Task: estimate the ωB97M-V/SMD//B3LYP-D4 result for the aqueous cleavage of the B-N bond of B(OH)2-NHB(NH2)2 (a cluster model of boron nitride) by HF (3 extra explicit H2O, [etchant] = 1 M, associative alternative to the lowest pathway found) (remark: this method missed its lab check).
Answer: Gibbs energy of activation at 25 °C taken as the largest increase from the reactants or any preceding minimum 62.9 kJ mol⁻¹

Q: What does PBEsol (partly with r2SCAN force constants) + T-matrix and Boltzmann transport give for Cd on Ga's site in wurtzite GaN [P63mc] (charge -1, no free-carrier scattering, 1e20 defects/cm³, averaged over directions) (remark: the same calculation in r2SCAN missed its lab check on dopants that give free carriers; the defect's scattering is probably a little low)?
A: The 200 K lattice thermal conductivity is 173 W m⁻¹ K⁻¹, the 400 K lattice thermal conductivity is 91.7 W m⁻¹ K⁻¹ and the 600 K lattice thermal conductivity is 64.6 W m⁻¹ K⁻¹.

Q: What does r2SCAN+rVV10 give for the reaction MoCl5 → MoCl4* + Cl* at a full inhibitor layer of trichloro(propyl)silane (bound by Si(nPr)Cl3 + H* → SiC3H7Cl2* + HCl; 2.7 per nm²), less one molecule per cell, on a-Al$_2$O$_3$ with an OH site density of 7.2 sites/nm² (in-plane cell area 1.11 nm²) (remark: not checked against measurements; one patch of a glass that a learned potential made; the slab has a lower form)?
A: The TS energy relative to separated reactants is -0.18 eV, the E$_a$ from the adsorbed state is 1.20 eV, the change in transition-state energy due to the inhibitor (inhibited − uninhibited, most favorable site on each) is 1.58 eV and the reaction energy with the products still adsorbed, referenced to the separated reactants is -0.62 eV.

Task: estimate the r2SCAN+rVV10 result for Cd-substituted polar orthorhombic HfO$_2$ with Cd on 6.25% of cation sites and 3.12% of the O sites vacant to compensate it (stress-free cell, one SQS of composition Hf$_{30}$Cd$_2$O$_{62}$, uniform +P to -P reversal, polar ↔ spacer layers) (remark: not checked against measurements).
Answer: transition-state energy for polarization switching, relative to the initial polar state 74.4 meV per formula unit, energy of the switched state relative to the initial state, with the dopant sites unchanged 39.7 meV per formula unit and P$_{sp}$ (half the switching charge along c) 49.0 μC cm⁻²

Task: estimate the r2SCAN+rVV10 result for a surface O atom (bonded to H and Hf, and to Hf of the adsorbate; level with the adsorbate-free surface's top heavy atom) beside intact adsorbed Hf(NMe2)4 on surface-hydroxylated m-HfO$_2$($\bar{1}$11) (2.3 OH_t and 2.3 OH_br per nm²) (coverage = 0.76/nm2) (remark: at best metastable, as a reacted form is lower).
Answer: interatomic distance between bonded O and H atoms 0.96 angstrom, interatomic distance between bonded O and Hf atoms 2.13 angstrom and bond length between surface O and adsorbate Hf 2.14 angstrom

Q: What does r2SCAN ΔSCF on r2SCAN+rVV10 geometries give for a C atom (bonded to H, 2 C and Co; one of 5 alike) of intact adsorbed CoCp(CO)2 on Ru(0001), with a quarter layer of O in hcp hollows (2×2) (coverage 0.99 per nm²) (remark: not checked against measurements)?
A: The core-level C 1s binding-energy shift (relative to C bonded to H, 2 C and Co in gaseous CoCp(CO)2, after adding the adsorbate-free surface's work function) is -1.12 eV, the initial-state part of the C 1s shift (relative to C bonded to H, 2 C and Co in gaseous CoCp(CO)2, after adding the adsorbate-free surface's work function) is 1.08 eV and the final-state (screening) part of the C 1s shift (relative to C bonded to H, 2 C and Co in gaseous CoCp(CO)2, after adding the adsorbate-free surface's work function) is -2.20 eV.

Q: What does RPBE give for orthorhombic MgAlSi [Pnma] (remark: not checked against measurements)?
A: The electron-phonon coupling strength λ is 0.371, the transport electron-phonon coupling constant λ$_{tr}$ along a is 0.357, the λ$_{tr}$ along the b axis is 0.369, the transport electron-phonon coupling strength λ$_{tr}$ for current along c is 0.368 and the Allen-Dynes logarithmic average phonon frequency is 20.3 meV.

Q: What does HSE06//r2SCAN+rVV10 give for the removal of one surface atom as H2O(g) on otherwise bare anatase TiO$_2$(101) slab carrying 7.8 adsorbed HCl per nm² (1.16 nm² slab cell) (remark: not checked against measurements; an upper bound)?
A: The removal energy at the easiest site found, with any ligands taken from the surface is 0.50 eV.

Q: What does HSE06 on r2SCAN+rVV10 geometries give for polar orthorhombic (Pca21) ZrO2 with Y on 6.25% of the cation sites, Ti on 3.12% of the cation sites and compensating vacancies on 1.56% of the O sites (stress-free, one quasi-random Zr29Y2TiO63 cell, uniform polarization reversal through the tetragonal structure)?
A: The calculated bandgap (at the transition state) is 4.49 eV.

Task: estimate the LAK on r2SCAN geometries result for a Zn atom (bonded to 5 O; to 4 O without the defect; 3.96 Å from the defect) at an O vacancy holding one H (charge -1; as H on metal; the missing O was bonded to 1 Ga and 2 Zn; nearest metals Ga at 1.8 Å, Zn at 2.1 Å, In at 2.5 Å, Zn at 3.0 Å and Zn at 3.4 Å) in InGaZnO$_4$ in the amorphous state (remark: such values missed their lab check; a learned potential made the glass; metals trap two of the electrons, and in HSE06 such forms are almost never as stable as charge +1; includes a lasting rearrangement of the glass; the sign means little, as η is near 1).
Answer: C_Q (e²qQ/h) of ⁶⁷Zn 30.1 MHz

Task: estimate the r2SCAN+rVV10 result for one HCl molecule in densified amorphous SiO2 (at one cell's lowest site, centred 2.9 Å from the nearest atom of the undisturbed glass, closest contact H to O 2.03 Å) (remark: not checked against measurements; the glass is a bond-switching model; for the intact gas, which may also react with the glass).
Answer: energy of solution from the gas phase (negative if energetically favourable) -0.44 eV and zero-point correction to the dissolution energy 0.05 eV

Q: What does r2SCAN+rVV10 give for the Pt(111)/wz-AlN(0001)/Pt(111) heterostructure under short-circuit conditions (t$_{FE}$ = 10 cation layers, Pt (FCC) strained to match the FE, single domain, abrupt metal/FE interfaces) (remark: not checked against measurements; an electrode reconstructed)?
A: The polarization along the film normal for the mid-film geometry at zero electric field, with respect to the layered hexagonal structure is 135.0 μC cm⁻², the electric displacement field (D) at the film midplane is 135.1 μC cm⁻² and the out-of-plane strain ε$_{33}$ at the film's midplane (reference: bulk at the same in-plane lattice) is -0.1 %.

Q: What does rev-vdW-DF2//r2SCAN+rVV10 give for the reaction SiH3* + H* → SiH2* + H2(g) (elimination from an adsorbed fragment; the group's H leaves with the other site's H) at the two atoms of one dimer (Ge-SiH3 and Ge-H) on otherwise H-covered Si(001)-2×1 (2.36 nm² cell) (remark: not checked against measurements; a structure isn't fully relaxed; its electronic state is in doubt; the path's product lies well above the lowest)?
A: The ΔE(ads. products), pre-desorption reaction energy is 2.22 eV and the desorption energy of the gaseous product is 0.04 eV.

Task: estimate the r2SCAN result for substitutional Cr on the Ga site ($\mathrm{Cr_{Ga}}$) in β-gallium oxide [C2/m] (on Ga bonded to 4 O at 1.84 Å on average, magnetization 0 μB per cell at charge +3 and 1 μB per cell at charge +2) (remark: a lower electronic state was found; one charge would lose its carrier to a band; such barriers missed their lab check, and real ones can be far lower).
Answer: electron capture barrier from Marcus theory (initial charge state +3) 1.18 eV

Task: estimate the TASK result for H_i point defect near the interface of a-Al$_2$O$_3$ on a-InGaZnO$_4$ (d = 4.7 Å from interface 1 into a-InGaZnO$_4$, bonding: 1 O (q = +1), 1 In + 1 Zn (q = -1)) (remark: one site in one model; shallow levels aren't counted; includes a wider rearrangement of the stack).
Answer: most stable charge state over the full E$_F$ range of the a-InGaZnO$_4$ bandgap 1 e

Q: What does transition-state theory on ωB97M(2)//PBE0-D3(BJ) give for the gas-phase reaction SiEt4 + H2S → SiEt3(SH) + C2H6 (remark: not checked against measurements; the barrier from the reactants' complex may be much higher)?
A: The log10 of the pseudo-first-order rate coefficient (s⁻¹) at 200 °C under 100 Pa of the co-reactant is -21.2, the log10 of the pseudo-first-order rate coefficient (s⁻¹) at 300 °C under 100 Pa of the co-reactant is -17.0 and the log10 of the pseudo-first-order rate coefficient (s⁻¹) at 400 °C under 100 Pa of the co-reactant is -14.0.

Q: What does HSE06 on r2SCAN geometries give for β-Ga2O3 (C2/m) with Zr on 2.5% of the Ga sites (9.5×10²⁰ cm⁻³) (periodic array of neutral dopants, site beside 6 O, at the undoped r2SCAN lattice, no spin-orbit coupling) (remark: not checked against measurements)?
A: The no. of mobile electrons per dopant atom is 1 and the calculated E$_C$ − E$_V$ of the undoped host is 4.151 eV.

Q: What does B2GP-PLYP-D3(BJ)//ωB97X-D3(BJ) give for gaseous GaMe2(OAc) (name: (acetato)dimethylgallium) (remark: not checked against measurements)?
A: The vertical ionisation energy (VIE) is 9.89 eV and the adiabatic ionization potential is 8.92 eV.

Q: What does r2SCAN give for Ca-substituted polar orthorhombic HfO$_2$ with Ca on 3.12% of cation sites and 1.56% of the O sites vacant to compensate it (+1% biaxial strain relative to the polar phase's (001) plane, lowest-energy orientation for this phase, one Hf$_{31}$CaO$_{63}$ SQS cell) (remark: not checked against measurements)?
A: The shortest axis of the pseudocubic unit cell is 5.014 angstrom, the second-longest pseudocubic lattice parameter is 5.084 angstrom and the max(a$_{pc}$, b$_{pc}$, c$_{pc}$) is 5.303 angstrom.

Task: estimate the r2SCAN result for an O atom (bonded to 2 In and 1 Zn; to 3 In and 1 Zn without the defect; 3.30 Å from the defect) at an O vacancy (charge +2; the missing O was bonded to 3 In and 1 Zn; nearest metals Zn at 2.1 Å, In at 2.5 Å, In at 2.8 Å, In at 2.9 Å and Zn at 3.2 Å) in a-InGaZnO (In:Ga:Zn = 5:1:3) (remark: such values missed their lab check; a learned potential made the glass; includes a lasting rearrangement of the glass).
Answer: ¹⁷O NMR quadrupolar coupling parameter C_Q 4.81 MHz and asymmetry parameter of the nuclear quadrupole interaction 0.74

Q: What does LAK on r2SCAN geometries give for an In atom (neighbours O at 2.11, 2.14, 2.19, 2.20, 2.21 and 2.38 Å; nearest metal Zn at 2.97 Å; 5.03 Å from the defect) at an O vacancy (charge +1; the missing O was bonded to 2 In and 2 Ga; nearest metals In at 2.1 Å, Ga at 2.3 Å, In at 2.3 Å, Ga at 2.4 Å and In at 3.0 Å) in a-InGaZnO (In:Ga:Zn = 3:2:1) (remark: a learned potential made the glass; it may ionize in a larger cell; this form is never the stable one in HSE06)?
A: The local s spin magnetization inside the PAW sphere is 0.006 electrons, the n$_p$↑ − n$_p$↓ within the atomic PAW sphere is 0.000 electrons and the local d spin magnetization in the PAW sphere is 0.000 electrons.

Task: estimate the HSE06 result for a pair made of Zn at a substitutional site and the C interstitial ($\mathrm{Zn_{Si}}$–$\mathrm{C_{i}}$) in diamond cubic silicon (charge -1, spin 1/2, about C2v symmetry, nucleus: Zn with 1 C at 1.94 Å and 2 Si at 2.29 Å, part of the defect, 1.94 Å from the atom with the most spin) (remark: a lower, rearranged state exists; the isotropic part lacks core polarization).
Answer: ⁶⁷Zn HFC tensor eigenvalue of least magnitude -18.7 MHz, zinc-67 hyperfine interaction along the principal axis of intermediate coupling strength -20.3 MHz and ⁶⁷Zn principal hyperfine coupling constant (largest in magnitude) -26.0 MHz

Task: estimate the transition-state theory on r2SCAN-D4//PBE0-D3(BJ) result for the gas-phase reaction GeMe3(nBu) → GeHMe3 + C4H8 (C4H8: 1-butene) (remark: not checked against measurements).
Answer: log10(k∞/s⁻¹) at 200 °C -26.0, log10(k∞/s⁻¹) at 300 °C -19.1 and log10(k∞/s⁻¹) at 400 °C -14.2

Q: What does PBEsol give for Al-substituted polar orthorhombic ZrO$_2$ with Al on 6.25% of cation sites and 1.56% of the O sites vacant to compensate it (film orientation (001), biaxial strain +1%, one Zr$_{30}$Al$_2$O$_{63}$ SQS, switching path: uniform, via Pbcm, oxygen through the cation planes) (remark: the same calculation in r2SCAN+rVV10 missed its lab check; real films switch at far lower fields)?
A: The intrinsic coercive field from the maximum slope of the switching path, forward is 16.7 MV/cm and the intrinsic coercive field from max. dE/dP along the path, backward switching is 13.4 MV/cm.

Q: What does PBE0-D3(BJ)/SMD//B3LYP-D4 with no outer waters and a literature proton hydration energy give for the aqueous half-reaction [MoOF4(HF)] + e⁻ ⇌ [MoF5(OH)]⁻ (remark: the same calculation in ωB97M-V/SMD missed its lab check; the method's mean absolute error on like measurements is 0.38 V)?
A: The standard potential E° vs. SHE is 0.79 V.

Task: estimate the transition-state theory on optB88-vdW//r2SCAN+rVV10 (no better than guessing on published processes) result for the initial uptake of tricarbonyl(trimethylenemethane)ruthenium after the inhibitor (dimethylamino)trimethylsilane (100 Pa; a full layer wherever it stays) on pair of bare Ru(0001) and, as its reference, amorphous Al$_2$O$_3$ with 7.2 OH/nm² (precursor partial pressure 10 Pa) (remark: r2SCAN+rVV10 missed its lab check on sticking probabilities; first steps on ideal surfaces, not a film's selectivity; one patch of a glass that a learned potential made; the limits are for a further step that takes 1 s or no time; the slab has a lower form; this approach missed its lab check on selectivity; uptake on Ru(0001) is rough).
Answer: lower bound on log10 of the ratio of uptake rates, Ru(0001) to Al$_2$O$_3$, at 150 °C 14.4 and upper limit of log10(R_Ru(0001)/R_Al$_2$O$_3$) for uptake at 150 °C 18.2

Task: estimate the r2SCAN result for amorphous In-Ga-Zn oxide (In:Ga:Zn = 1:3:6) (remark: a learned potential made the glass).
Answer: fraction of 4-fold coordinated Ga atoms 85 %, fraction of 5-fold coordinated Ga atoms 14 % and fraction of 6-fold coordinated Ga atoms 1 %

Task: estimate the CCSD(T) with measured sublimation enthalpies result for the reaction Ir(CH2CHCHCH2)Cp(g) + 47/2 N2O(g) → Ir(s) + 9 CO2(g) + 47/2 N2(g) + 11/2 H2O(g).
Answer: enthalpy of reaction at 298 K -74.02 eV

Task: estimate the r2SCAN with semicore states result for an O atom (bonded to 2 In, 1 Ga and 1 Zn at 1.88 to 2.23 Å) in amorphous In-Ga-Zn oxide (In:Ga:Zn = 2:2:1) (defect-free, quenched sample 5) (remark: such values missed their lab check; a learned potential made the glass).
Answer: ¹⁷O NMR quadrupolar coupling parameter C_Q 2.21 MHz

Q: What does PBE0-D3(BJ) give for the gas-phase reaction Hf(MeCp)2Me(OMe) → Hf(MeCp)2(OMe) + Me?
A: The d(Hf-C) to the leaving ligand in the reactant is 2.260 angstrom, the overall Wiberg-Mayer bond order between the leaving ligand and the rest of the complex is 0.82, the relaxed force constant of the cleaved bond, before cleavage is 170 N/m, the Σq_Bader over the atoms of the leaving ligand, reactant state is -0.57 e and the D$_e$ to unrelaxed fragments is 345 kJ mol⁻¹.

Q: What does rev-vdW-DF2//r2SCAN+rVV10 give for the reaction MoF6 → MoF5* + F* at a full inhibitor layer of aniline (bound by aniline → C6H6N* + ½ H2; 2.0 per nm²), less one molecule per cell, on clean W(110) surface (in-plane cell area 1.48 nm²) (remark: not checked against measurements; other bonds change too)?
A: The reaction energy with the products still adsorbed, referenced to the separated reactants is -4.96 eV.

Q: What does ωB97M-V//ωB97X-D3(BJ) give for the gas-phase dissociative electron attachment e⁻ + Ti(NMe2)(OH)3 → Ti(NMe2)(OH)2⁻ + OH (remark: not checked against measurements; a ground state's spin is unsure)?
A: The thermodynamic threshold energy at 0 K is 4.39 eV.